Computed values

formula, space group, functional, CBM effective mass [m_e], measured
rutile GeO2, P4_2/mnm, r2SCAN, 0.27, -
inverse spinel Mg2SnO4, Imma, r2SCAN, 0.34, -
Bi2Al4O9, Pbam, r2SCAN, 0.60, -
SbBr3, Pnma, r²SCAN+D3, 1.07, -
Rb2NaInO3, Cmme, r2SCAN, 0.36, -
Mn2SnS4, Cmmm, r²SCAN+rVV10, 0.46, -
2H beta-GaSe, -, r2SCAN, 0.18, "electron mass 1.6 m_e (hexagonal, along c)"
AlTe6I3, R-3c, r²SCAN+D4, 0.58, -
TlI3, Pnma, r²SCAN+rVV10, 1.07, -
Na2HgO2, I4/mmm, r²SCAN+rVV10, 0.67, -
Ag4(PO4)I, P2_1/m, r2SCAN, 0.33, -
InSBr, Pmmn, r²SCAN+rVV10, 0.54, -
RhI3, C2/m, r²SCAN+rVV10, 1.58, -
CdCl2, R-3m, r²SCAN+rVV10, 0.39, -
CaCN2, R-3m, r²SCAN+rVV10, 0.60, -
KNbO3, Pm-3m, r2SCAN, 0.46, -
LaHgI5, Pm, r²SCAN+rVV10, 0.56, -
RbBiF4, P4/mmm, r2SCAN, 0.54, -
Mg2AsI, R-3m, r²SCAN+rVV10, 0.28, -
SrBON, P2_1/c, r2SCAN, 0.65, -
CoSCl, Pmmn, r²SCAN+rVV10, 0.55, -
MgGeN2, Pmc2_1, r2SCAN, 0.24, -
K2PdCl4, P4/mmm, r²SCAN+rVV10, 1.06, -
InSbO4, P2/c, r2SCAN, 0.23, -